Simulation summary

D03 Fe3Ga, vanadium-on-iron substitution (next to 4 Fe and 4 Ga), 1 out of 24 / DFT (r2SCAN) (remark: doubtful) / density of states within about 0.4 eV of the Fermi energy: 0.709 states/eV per atom / degree of spin polarisation around EF: -53.64 % / cell spin magnetic moment: 56.93 μ_B / largest on-site spin moment: 2.756 μ_B